According to r2SCAN with independent particles and HSE06's gap, where absorption reaches 1 per μm, Li₂W₂O₇ in P1̄ (gap: HSE06, wavelength: 589, thickness: 500) (remark: by direct transitions alone, 0.10 eV above the indirect gap) has a photon energy at which the absorption coefficient reaches 1 μm⁻¹ of 5.24 eV.
According to r2SCAN with independent particles and HSE06's gap, where absorption reaches 1 per μm, MgSb2O6 in P42/mnm (remark: 0.77 eV above the gap) has a photon energy at which the absorption coefficient reaches 1 μm⁻¹ of 3.97 eV.
At the r2SCAN with independent particles and HSE06's gap, where absorption reaches 1 per μm level, Na₃Ag₃W₂O₆F₆ in R3̄ (remark: by direct transitions alone, 0.39 eV above the indirect gap) shows a photon energy at which the absorption coefficient reaches 1 μm⁻¹ of 4.41 eV.
According to r2SCAN+U with independent particles and r2SCAN+U's gap, where absorption reaches 1 per μm, MnWO₄ in P2/c (remark: by direct transitions alone, 0.12 eV above the indirect gap) has a photon energy at which the absorption coefficient reaches 1 μm⁻¹ of 2.71 eV.
At the r2SCAN with independent particles and HSE06's gap, where absorption reaches 1 per μm level, AlGeTe₃ in P3̄1m (remark: by direct transitions alone, 0.31 eV above the indirect gap) shows a photon energy at which the absorption coefficient reaches 1 μm⁻¹ of 1.67 eV.
According to r2SCAN+rVV10 with independent particles and HSE06's gap, where absorption reaches 1 per μm, TbS₂ in P2₁/c (gap: HSE06, wavelength: 633, thickness: 500) (remark: by direct transitions alone, 1.63 eV above the indirect gap) has a photon energy at which the absorption coefficient reaches 1 μm⁻¹ of 2.62 eV.
At the r2SCAN with independent particles and HSE06's gap, where absorption reaches 1 per μm level, Y₄Zr₃O₁₂ in P1̄ (gap: HSE06, wavelength: 589, thickness: 500) (remark: by direct transitions alone, 0.18 eV above the indirect gap) shows a photon energy at which the absorption coefficient reaches 1 μm⁻¹ of 6.01 eV.
At the r2SCAN with independent particles and G0W0's gap, where absorption reaches 1 per μm level, SrIn2O4 in Pnma (gap: G0W0, wavelength: 589, thickness: 500) (remark: by direct transitions alone, 0.31 eV above the indirect gap) shows a photon energy at which the absorption coefficient reaches 1 μm⁻¹ of 4.26 eV.
At the r2SCAN+rVV10 with independent particles and HSE06's gap, where absorption reaches 1 per μm level, InGaS3 in P61 (remark: by direct transitions alone, 0.13 eV above the indirect gap) shows a photon energy at which the absorption coefficient reaches 1 μm⁻¹ of 3.33 eV.
At the r2SCAN with independent particles and HSE06's gap, where absorption reaches 1 per μm level, rooseveltite (BiAsO₄) (remark: by direct transitions alone, 0.17 eV above the indirect gap) shows a photon energy at which the absorption coefficient reaches 1 μm⁻¹ of 4.98 eV.
At the r2SCAN+rVV10 with independent particles and G0W0's gap, where absorption reaches 1 per μm level, Ga2GeTe in I-42d (gap: G0W0, wavelength: 248, thickness: 500) shows a photon energy at which the absorption coefficient reaches 1 μm⁻¹ of 1.28 eV.
According to r2SCAN with independent particles and r2SCAN0's gap, where absorption reaches 1 per μm, YHfF₇ in P2₁ (gap: own, wavelength: 589, thickness: 500) (remark: 0.38 eV above the gap) has a photon energy at which the absorption coefficient reaches 1 μm⁻¹ of 10.87 eV.